DFT results

formula & space group & functional & mean distance from Mg to its 2 nearest neighbours [Å] \\
\hline
Ca$_5$MgGe$_2$O$_2$ & Imm2, no. 44 & r2SCAN & 2.166 \\